First-principles data

Within DFT (PBE), orthorhombic NdCoGa (Pnma, No. 62) is found to have a heat of formation of -0.41 eV atom⁻¹.

Within DFT (LDA), HfZr2Se6 (C2/m) (remark: doubtful: it includes the strain energy of another functional's geometry) is found to have a heat of formation of -1.34 eV atom⁻¹.

3C-SiC was studied in DFT (r2SCAN) (remark: doubtful: it includes the strain energy of another functional's geometry), where its heat of formation equals -0.36 eV atom⁻¹. Experimentally, it has a formation enthalpy of -0.347 eV/atom (3C, 300 K).

Within PET-OMAD-S (machine-learned potential), Zr5CN4 (R-3m) is found to have a heat of formation of -1.79 eV atom⁻¹.